| formula | system | functional | remark | result |
|---|---|---|---|---|
| disordered RuO2 layer on Ru(0001), with 3.8 OH per nm² (a model of ruthenium's native oxide) | reaction HfCp(OMe)3 → Hf(C5H5)(OMe)2* + OMe* (HfCp(OMe)3 = (cyclopentadienyl)trimethoxohafnium), 1.57 nm² cell | r2SCAN+rVV10 | one patch of a glass that a learned potential made; the saddle may be that of another motion | dTS(Hf–O) of the bond cleaved in the reaction 3.52 Å; lower bound for the imaginary normal-mode frequency of the first-order saddle point 35 cm⁻¹ |
| bare NiAl(110) surface | reaction Hf(OtBu)4 → Hf(OtBu)3* + OtBu* (Hf(OtBu)4 = tetrakis(tert-butoxo)hafnium), 0.92 nm² cell | r2SCAN+rVV10 | crowded by its periodic images; the saddle may be that of another motion | dTS(Hf–O) of the bond cleaved in the reaction 3.71 Å; lower bound for the imaginary normal-mode frequency of the first-order saddle point 71 cm⁻¹ |
| amorphous HfO2 film surface with an areal OH density of 6.7/nm² | reaction Hf(OiPr)4 → Hf(OiPr)3* + OiPr* (Hf(OiPr)4 = tetraisopropoxohafnium), 2.39 nm² cell | r2SCAN+rVV10 | one patch of a glass that a learned potential made; other bonds change too; the saddle may be that of another motion | Hf-O distance at the transition state (a bond that the reaction forms, shorter of two) 2.09 Å; Hf-O distance at the transition state (a bond that the reaction forms, longer of two) 2.23 Å; dTS(Hf–O) of the bond cleaved in the reaction 3.26 Å; lower bound for the imaginary normal-mode frequency of the first-order saddle point 69 cm⁻¹ |
| Ru(0001)-(2×2)-O (0.25 ML, hcp sites) | reaction Hf(OtBu)4 → Hf(OtBu)3* + OtBu* (Hf(OtBu)4 = tetrakis(tert-butoxo)hafnium), 1.76 nm² cell | r2SCAN+rVV10 | the saddle covers only part of the step; the saddle may be that of another motion | dTS(Hf–O) of the bond cleaved in the reaction 4.03 Å; lower bound for the imaginary normal-mode frequency of the first-order saddle point 79 cm⁻¹; zero-point correction to the activation energy measured from the separated reactants -0.02 eV |
| hydroxylated (0001) face of hexagonal wurtzite ZnO with OH in bridging positions at 5.6 groups per nm² | reaction Hf(NEtMe)4 → Hf(NEtMe)3* + NEtMe* (with further changes of bonds; Hf(NEtMe)4 = tetrakis(ethylmethylamido)hafnium), 1.08 nm² cell | r2SCAN+rVV10 | crowded by its periodic images; the polar slab has an unscreened field | dTS(Hf–O) of the bond formed in the reaction 2.02 Å; dTS(N–Zn) of the bond formed in the reaction 2.02 Å; dTS(Hf–N) of the bond cleaved in the reaction 3.03 Å; lower bound for the imaginary normal-mode frequency of the first-order saddle point 56 cm⁻¹ |